{"formula": "BaCa2Mg6Sb6", "sg": "P-31m", "xc": "DFT (PBEsol)", "hole mass (harmonic mean over directions) [m_e]": 0.223, "shear modulus (Hill average) [GPa]": 26.26, "Young's modulus (Hill average) [GPa]": 64.94, "highest zone-centre vibration of the computed cell [cm⁻¹]": 253.9, "energy of mixing from CaMg2Sb2 and BaMg2Sb2 in the P-3m1 structure [meV/atom]": 14.22, "Poisson's ratio (Hill average)": 0.237}
{"formula": "PbNb2GaSb2", "sg": "P-4m2", "xc": "rev-vdW-DF2", "density of states within about 0.2 eV of the Fermi level [states/eV per atom]": 0.431}
{"formula": "Mn2InB2", "sg": "Cmmm", "xc": "WC", "density of states within about 0.2 eV of the Fermi level [states/eV per atom]": 0.710}
{"formula": "strontium gold oxide (SrAu2O2)", "sg": "I41/amd", "xc": "LDA+U", "electron effective mass [electron masses]": 0.09}